- InGa$_{2}$B$_{2}$P$_{5}$ (space group R3m, No. 160): DFT-PBEsol isotropic shear modulus μ (Hill approximation) 54.55 GPa, VRH Young's modulus 137.2 GPa, elastic stiffness constant C$_{11}$ 152.9 GPa, elastic stiffness constant C$_{12}$ 54.66 GPa, elastic stiffness constant C$_{13}$ 52.31 GPa, elastic stiffness constant C$_{33}$ 240.7 GPa